First-principles data

HSE gives the Rhᵢ defect in β-silicon nitride (P6₃/m) (S = 1/2 center with charge -2 and symmetry close to C_3h) (remark: this charge is never the stable one) a total spin population on the N atoms of 0.49 electrons, a total spin population on the Rh atoms of 0.26 electrons and a total spin population on the Si atoms of 0.25 electrons.

PBEsol on HSE06 geometries predicts that P on Si's site next to P on Si's site in Si2N2O (Cmc21) (charge -1, spin 1/2, about C1 symmetry) (remark: this charge is never the stable one) has a total spin population on the N atoms of 0.14 electrons, a total spin population on the O atoms of 0.15 electrons, a total spin population on the P atoms of 0.64 electrons and a total spin population on the Si atoms of 0.06 electrons.